Calculated properties

[r²SCAN] PdCu2Sn4 [C2/m]: average of the 8 shortest interatomic distances from the Pd site = 2.751 Å